First-principles data

With GGA-PBEsol, we obtain for monoclinic CuRhSe₄(100) (P2/m, no. 10) (9.6 Å thick film) an electronic DOS in a window of about ±0.2 eV centered on the Fermi energy of 0.539 states/eV per atom.
With GGA-PBEsol, we obtain for the (110) surface of CrMn2Ga (P4/mmm) (4.0 Å film) (remark: doubtful) an electronic DOS in a window of about ±0.2 eV centered on the Fermi energy of 0.582 states/eV per atom, a near-EF spin polarization of -18.71 % and a highest spin magnetic moment among all atomic sites of 2.382 μB.
Calculations on cubic Mo₂NbV(110) (Fm3̄m, no. 225) (6.6 Å thick film) with r²SCAN yield an electronic DOS in a window of about ±0.2 eV centered on the Fermi energy of 1.158 states/eV per atom.
Calculations on the (110) surface of ScHfRuCo (F-43m) (6.7 Å film) with r²SCAN (remark: doubtful) yield an electronic DOS in a window of about ±0.2 eV centered on the Fermi energy of 0.881 states/eV per atom.
Calculations on the (110) surface of MnRhCoGa (F-43m) (6.2 Å film) with HSE06 yield an electronic DOS in a window of about ±0.2 eV centered on the Fermi energy of 0.254 states/eV per atom, a near-EF spin polarization of 1.31 % and a highest spin magnetic moment among all atomic sites of 4.206 μB.
With r2SCAN+D3(BJ), we obtain for tetragonal Hf₅Zn(110) (P4/mmm, no. 123) (4.4 Å thick film) an electronic DOS in a window of about ±0.2 eV centered on the Fermi energy of 1.209 states/eV per atom.
Calculations on trigonal AgAu₂InSb(112̄0) (P3m1, no. 156) (4.3 Å thick film) with MS-PBEl yield an electronic DOS in a window of about ±0.2 eV centered on the Fermi energy of 0.195 states/eV per atom.
Calculations on B2 MgTb(110) (8.0 Å thick film) with LDA (VWN) yield an electronic DOS in a window of about ±0.2 eV centered on the Fermi energy of 8.045 states/eV per atom, a near-EF spin polarization of -85.95 % and a highest spin magnetic moment among all atomic sites of 5.858 μB.
Calculations on tetragonal Te₄Ti (P4/mcc, no. 124) with WC yield an electronic DOS in a window of about ±0.2 eV centered on the Fermi energy of 0.350 states/eV per atom.
With GGA-PBEsol, we obtain for tetragonal HfMgSc(100) (P4/nmm, no. 129) (7.9 Å thick film) an electronic DOS in a window of about ±0.2 eV centered on the Fermi energy of 1.254 states/eV per atom.
With HSE06, we obtain for a (100) film of RuRh8 (about 8 Å thick ({110} on the underlying cubic axes), with Au for the outermost Rh) (remark: doubtful) an electronic DOS in a window of about ±0.2 eV centered on the Fermi energy of 0.943 states/eV per atom.
Calculations on rhombohedral Co₃Fe₃Mn (R3m, no. 160) with GGA-PBEsol yield an electronic DOS in a window of about ±0.2 eV centered on the Fermi energy of 1.361 states/eV per atom, a near-EF spin polarization of -21.24 % and a highest spin magnetic moment among all atomic sites of 1.833 μB.